Calculated properties

formula  symmetry  functional  remark  total energy with respect to the P6̄m2 structure [meV per atom]
BaAuSn  P63/mmc  PBEsol+D3(BJ)  doubtful: it includes the strain energy of another functional's geometry  54.18